Computed values

| Compound | System | Method | Remark | Thermochemical threshold Eth(0 K) [eV] |
|---|---|---|---|---|
| gas-phase ion-pair formation e⁻ + Rh(CO)(PMe3) → Rh(PMe3)⁻ + CO⁺ + e⁻ | - | B2GP-PLYP-D3(BJ)//ωB97X-D3(BJ) | not checked against measurements | 15.31 |
| dissociative electron attachment to gas-phase NSi2H6 forming SiH3⁻ and SiH3N | parent molecule: disilylaminyl radical | CCSD(T)//ωB97X-D3(BJ) | not checked against measurements | 2.64 |
| gas-phase electron–SiCl2BrI collision process yielding the SiCl2I⁺ fragment ion, a neutral Br atom and 2 free electrons | - | CCSD(T)//ωB97X-D3(BJ) | not checked against measurements | 11.35 |
| electron-impact dissociative attachment of GeH3(OH) gas forming GeH2(OH) and H⁻ | - | PBE0-D3(BJ)//ωB97X-D3(BJ) | not checked against measurements | 2.79 |
| the gas-phase dissociative electron attachment e⁻ + SiF3Cl → SiF3⁻ + Cl | - | r²SCAN-D4//ωB97X-D3(BJ) | not checked against measurements | 2.77 |
| the gas-phase ion-pair formation e⁻ + SnH3(NiPr2) → SnH2(NiPr2)⁺ + H⁻ + e⁻ | - | PBE0-D3(BJ)//ωB97X-D3(BJ) | not checked against measurements | 8.63 |
| electron-impact dissociative attachment of SiOFBr gas forming SiOBr and F⁻ | - | PBE0-D3(BJ)//ωB97X-D3(BJ) | not checked against measurements | 2.62 |
| the gas-phase ion-pair formation e⁻ + GeHBr3 → GeHBr2⁺ + Br⁻ + e⁻ | - | B2GP-PLYP-D3(BJ)//ωB97X-D3(BJ) | not checked against measurements | 7.94 |
| the gas-phase dissociative ionization e⁻ + MgEt(NH2) → Mg(NH2)⁺ + C2H5 + 2 e⁻ | - | B2GP-PLYP-D3(BJ)//ωB97X-D3(BJ) | not checked against measurements | 9.47 |
| the gas-phase dissociative ionization e⁻ + GeFBr3 → GeBr3⁺ + F + 2 e⁻ | - | B2GP-PLYP-D3(BJ)//ωB97X-D3(BJ) | not checked against measurements | 12.99 |
| gas-phase electron-impact dissociative ionization Ti(SiH3)Cl3 + e⁻ → Cl⁺ + Ti(SiH3)Cl2 + 2e⁻ | - | B2GP-PLYP-D3(BJ)//ωB97X-D3(BJ) | not checked against measurements | 17.34 |
| gas-phase dissociative ionization e⁻ + Ni(CO)2(NMe3) → Ni(CO)2⁺ + NMe3 + 2 e⁻ | - | r²SCAN-D4//ωB97X-D3(BJ) | not checked against measurements; the double hybrid and the other functionals disagree | 9.55 |
| gas-phase dissociative ionization e⁻ + CoCp(CO)(PH3) → CoCp(CO)⁺ + PH3 + 2 e⁻ | - | r²SCAN-D4//ωB97X-D3(BJ) | not checked against measurements; the double hybrid and the other functionals disagree; a ground state's spin is unsure | 8.87 |
| the gas-phase ion-pair formation e⁻ + SiBr(NMe2)3 → Si(NMe2)3⁺ + Br⁻ + e⁻ | - | PBE0-D3(BJ)//ωB97X-D3(BJ) | not checked against measurements | 6.02 |
| gas-phase dissociative ionization e⁻ + RhCp(NCMe) → RhCp + MeCN⁺ + 2 e⁻ | NCMe: acetonitrile | PBE0-D3(BJ)//ωB97X-D3(BJ) | not checked against measurements | 12.95 |
| electron-impact ion-pair formation from gas-phase CF3SF5 producing SF5⁻ and CF3⁺ | parent molecule: trifluoromethylsulfur pentafluoride | ωB97M-V//ωB97X-D3(BJ) | not checked against measurements | 7.61 |